{"formula": "K2MnCl4Br2", "sg": "I4/mmm", "case": "+2.4% (001) biaxial strain, out-of-plane dimension fixed", "xc": "GGA-PBEsol", "calculated band gap [eV]": 0.76}
{"formula": "CrRh", "sg": "P4/mmm", "xc": "r²SCAN", "volume [Å³/atom]": 12.6}